Calculated properties

the reaction Ir(CH2CHCHCH2)(Cp)* → Ir(CH2CHCCH2)(Cp)* + H* on Ir(111) was studied in rev-vdW-DF2 (remark: this method missed its lab check), where its activation energy (Ea) relative to the adsorbed reactant state equals 0.28 eV and its ETS − E(gas-phase reactant) equals -0.74 eV.
Within rev-vdW-DF2, NH2NH* → NHNH* + H* on Mo(111) (remark: this method missed its lab check) is found to have an activation energy (Ea) relative to the adsorbed reactant state of 0.81 eV.
Within RPBE//rev-vdW-DF2, *TaF4 → *TaF3 + *F on TaSi2(10-12) (Si-terminated) (remark: the barrier may be far too high, as the path may not begin at the reactant's lowest pose) is found to have an activation energy (Ea) relative to the adsorbed reactant state of 0.94 eV.
Within RPBE//rev-vdW-DF2, CH3NC(CH3)NCH2* → CH3NC(CH3)NCH* + H* on Ru(0001) is found to have an activation energy (Ea) relative to the adsorbed reactant state of 0.51 eV and an ETS − E(gas-phase reactant) of -1.23 eV.
the reaction C2H2* → 2 CH* on Rh(111) precovered with 23.8 B per nm² (1.01 nm² cell) was studied in r2SCAN+rVV10//rev-vdW-DF2 (remark: the same calculation in rev-vdW-DF2 missed its lab check on clean surfaces' barriers; the surface itself rearranges; the layer rearranges into a lower form than its reference; the layer has a lower arrangement that the search missed; counts from the reactant's rearranged layer; the top may be too high, as its layer is in a higher form than the reactant's; the slab's lower magnetic state isn't used), where its activation energy (Ea) relative to the adsorbed reactant state equals 1.15 eV and its transition-state energy relative to the separately adsorbed products equals 1.61 eV.
Within optB88-vdW//rev-vdW-DF2, H loss from CH2OH* to give CHOH* and H* on the Si-terminated (10-11) facet of hexagonal-phase MoSi2 (remark: the same calculation in rev-vdW-DF2 missed its lab check; the surface itself rearranges) is found to have an activation energy (Ea) relative to the adsorbed reactant state of 1.05 eV.
Within r2SCAN+rVV10//rev-vdW-DF2, AlHI2_ad → AlHI_ad + I_ad on Al-terminated γ-TiAl (110) (remark: the same calculation in rev-vdW-DF2 missed its lab check; the slab's lower magnetic state isn't used) is found to have an activation energy (Ea) relative to the adsorbed reactant state of 0.26 eV and an ETS − E(gas-phase reactant) of -2.23 eV.
the reaction Al(N(CH3)2)Cl* → AlCl* + N(CH3)2* on Al-terminated θ-CuAl2(001) was studied in rev-vdW-DF2 (remark: this method missed its lab check; the surface itself rearranges), where its activation energy (Ea) relative to the adsorbed reactant state equals 1.06 eV.
Within rev-vdW-DF2, the reaction Mo((CH3)3CN)2N* → Mo((CH3)3CN)2* + N* on Mo/N-terminated β-Mo2N(001) (remark: this method missed its lab check; the program warned about an electronic state) is found to have an activation energy (Ea) relative to the adsorbed reactant state of 0.75 eV.
the reaction Co(iPr-dad)2* → Co(iPr-dad)* + iPr-dad* on Si-terminated CoSi2(111) precovered with 4.0 I per nm² (1.49 nm² cell, iPr-dad: 1,4-diisopropyl-1,4-diazabutadiene) was studied in r2SCAN+rVV10//rev-vdW-DF2 (remark: the same calculation in rev-vdW-DF2 missed its lab check on clean surfaces' barriers; the path may rise further; only an estimate, as no saddle converged), where its activation energy (Ea) relative to the adsorbed reactant state equals 1.31 eV and its ETS − E(gas-phase reactant) equals 0.38 eV.
Within r2SCAN+rVV10//rev-vdW-DF2, the elementary step Ni(CH3N(CH3)CH2C(CH3)O)* ⟶ Ni* + CH3N(CH3)CH2C(CH3)O* on Al/Ni-terminated NiAl(110) (remark: the same calculation in rev-vdW-DF2 missed its lab check) is found to have an activation energy (Ea) relative to the adsorbed reactant state of 1.09 eV.
Within rev-vdW-DF2, the reaction CH3* → CH2* + H* on Si/Ti-terminated C54-TiSi2(131) (axes a < b < c) (remark: this method missed its lab check) is found to have an activation energy (Ea) relative to the adsorbed reactant state of 0.80 eV.